FeSeO3F (space group P21/c), point defect S(O) (site 1 of 3), 1 in 24 by LDA+U (remark: not the ground state) -> net μ_spin per cell 40 μB, maximum local spin moment 4.156 μB
Ca3Mg8La (space group R3m) by rVV10 -> average DOS within approximately ±0.4 eV of the Fermi level 0.751 states/eV per atom
Ca5Zn4Ga (space group P4/mmm), (101) surface, 14.2 Å film by PBEsol -> average DOS within approximately ±0.2 eV of the Fermi level 0.688 states/eV per atom
YZnSn2 (space group P4/nmm) by optB88-vdW -> average DOS within approximately ±0.2 eV of the Fermi level 0.411 states/eV per atom
ordered Sc0.75Ga0.25N (space group C2/m), neutral point defect V(N) (next to 2 Ga and 4 Sc), 32-atom cell, from the pure elements by r²SCAN+D3(BJ) -> defect formation energy 3.5 eV
Zr3Zn2O (space group P4132) by r2SCAN -> cell volume per atom 16 A^3/atom
alpha-GeTe (space group R3m), Cr substituting for Ge, 6.25% Cr by Hartree-Fock -> net μ_spin per cell 4 μB, maximum local spin moment 4.281 μB
SrCrNiP2 (space group I-4m2), Co substituting for Cr, 1 in 5 by r2SCAN -> substitution energy -0.4 eV